{"compound": "GeMo2", "space_group": "I4/mcm", "method": "PET-MAD-S 1.6 (machine-learned potential)", "volume per atom [Å3/atom]": 15.2}
{"compound": "AsGa4N3", "space_group": "P3m1", "system": "biaxially strained by +1.5% in the (10-10) plane", "method": "DFT-PBEsol", "volume per atom [Å3/atom]": 14.0}
{"compound": "BaBi2LaNi2", "space_group": "P-3m1", "method": "DFT-PBEsol", "volume per atom [Å3/atom]": 26.4}
{"compound": "AlGeMo", "space_group": "P3212", "method": "r2SCAN+rVV10", "volume per atom [Å3/atom]": 14.9}
{"compound": "Si4Ta4Ti3Zr", "space_group": "I4mm", "method": "PET-OMat-S (machine-learned potential)", "volume per atom [Å3/atom]": 17.2}
{"compound": "GeTe2", "space_group": "I4/mcm", "method": "AM05", "volume per atom [Å3/atom]": 27.6}
{"compound": "Li4CaSb2", "space_group": "R-3m", "method": "DFT-r2SCAN", "volume per atom [Å3/atom]": 21.9}
{"compound": "ordered SnSe0.5S1.5", "space_group": "R-3m", "method": "SCAN+rVV10", "volume per atom [Å3/atom]": 24.3}